Computed values

Q: What does r2SCAN meta-GGA give for Ba7Sr2 (P-31m)?
A: The average Bader volume per Ba atom is 63.4 Å³ and the average Bader volume per Sr atom is 73.9 Å³.

Task: estimate the r2SCAN meta-GGA result for the americium tantalum oxide Am$_3$TaO$_7$ (Cmcm, orthorhombic).
Answer: average Bader volume per Am atom 17.5 Å³, average Bader volume per Ta atom 9.1 Å³ and average Bader volume per O atom 13.5 Å³

Q: What does r2SCAN meta-GGA give for KBe$_2$(BO$_3$)F$_2$ (R32, rhombohedral)?
A: The average Bader volume per K atom is 20.1 Å³, the average Bader volume per Be atom is 1.3 Å³, the average Bader volume per B atom is 1.7 Å³, the average Bader volume per O atom is 15.2 Å³ and the average Bader volume per F atom is 17.2 Å³.

Task: estimate the r2SCAN+rVV10 result for 2H-GaS.
Answer: average Bader volume per Ga atom 15.5 Å³ and average Bader volume per S atom 27.6 Å³